Relaxed structures from a DFT study of the etch step *Hf + *OH + HCl(g) → *Hf-Cl + H2O(g) (HCl turning OH into H2O; once the site has reacted with 1 HCl) on bare monoclinic HfO2(-111)

They can include metastable forms and reference structures, such as a clean host or a free molecule. Learned potentials proposed many of the starting structures, and made any amorphous part.

A slab (Cl2Hf36O71), relaxed in r2SCAN+rVV10 with the first 36 atoms held:
109
Lattice="11.8704 0 0 -4.9449 11.0328 0 0 0 25" pbc="T T F"
O 7.925 3.174 6
O 2.319 6.852 6
O -3.286 10.529 6
O 10.59 0.415 6.448
O 4.985 4.093 6.448
O -0.62 7.771 6.448
O 4.385 0.5 6.553
O -1.22 4.177 6.553
O 5.045 7.855 6.553
O 8.164 0.628 6.949
Hf 9.442 2.306 6.904
O 2.559 4.306 6.949
Hf 3.837 5.984 6.904
O -3.046 7.983 6.949
Hf -1.768 9.662 6.904
O 1.771 1.988 7.136
O 8.036 5.665 7.136
O 2.431 9.343 7.136
Hf 3.791 2.556 7.16
Hf -1.815 6.234 7.16
Hf 4.451 9.911 7.16
Hf 6.25 0.095 7.445
Hf 0.579 0.316 7.425
Hf 0.645 3.773 7.445
Hf 6.844 3.994 7.425
Hf 6.91 7.45 7.445
Hf 1.239 7.671 7.425
O 5.826 2.099 7.943
O 0.221 5.776 7.943
O 6.486 9.454 7.943
O -0.571 2.208 8.154
O 5.695 5.886 8.154
O 0.089 9.564 8.154
O 8.513 3.061 8.492
O 2.908 6.738 8.492
O -2.697 10.416 8.492
O 3.736 2.902 9.121
O -1.869 6.561 9.129
O 4.395 10.266 9.132
O 6.642 0.178 9.499
O 1.028 3.853 9.502
O 7.299 7.543 9.493
O 0.23 0.279 9.734
O 6.482 3.941 9.732
O 0.893 7.625 9.73
Hf 5.501 2.02 10.039
Hf -0.117 5.703 10.029
Hf 6.139 9.389 10.024
O 4.217 0.423 10.166
O -1.384 4.106 10.242
O 4.871 7.79 10.168
Hf -0.303 2.259 10.316
Hf 5.99 5.925 10.28
Hf 0.379 9.599 10.273
Hf 8.514 3.53 10.502
Hf 2.939 7.23 10.499
Hf -2.662 10.876 10.463
O 9.65 1.679 10.584
O 4.055 5.35 10.606
O -1.567 9.029 10.567
Hf 2.779 3.773 10.719
Hf -2.845 7.432 10.736
Hf 8.362 0.1 10.769
O 8.033 5.516 11.03
O 1.76 1.829 11.051
O 2.43 9.201 11.052
O 7.231 1.926 11.281
O 1.622 5.604 11.268
O -3.985 9.289 11.269
O 4.446 2.813 11.614
O -1.071 6.593 11.623
O 5.176 10.24 11.635
O 6.047 6.511 12.26
O 0.409 10.091 12.281
O -0.217 2.706 12.397
O 8.867 3.584 12.619
O 3.223 7.25 12.612
O -2.358 10.948 12.582
O 2.424 3.671 12.82
O -3.172 7.375 12.814
O 8.013 0.022 12.859
Hf 1.535 1.696 13.189
O 6.405 3.847 13.235
Hf 1.997 5.674 13.322
Hf 2.1 9.147 13.344
Hf -3.581 9.359 13.321
Hf 7.635 2.037 13.443
Hf 7.65 5.472 13.354
O 0.286 0.138 13.634
Hf 4.478 3.254 13.568
Hf -1.114 6.936 13.583
Hf 5.166 10.579 13.594
O 0.903 7.464 13.652
O 0.086 5.111 13.806
O 5.714 1.527 13.882
Hf -1.354 3.535 13.875
Hf 5.075 7.174 13.855
O 6.408 8.835 13.874
Hf -0.485 10.845 13.882
O 9.688 1.517 13.999
O 3.873 5.278 14.188
O -2.307 5.442 14.246
O -1.712 8.986 14.197
O 3.278 1.667 14.285
O 3.951 9.035 14.308
O 6.55 6.241 14.768
O 1.017 9.969 14.774
Cl 0.46 2.619 15.438
Cl 8.162 3.242 15.628
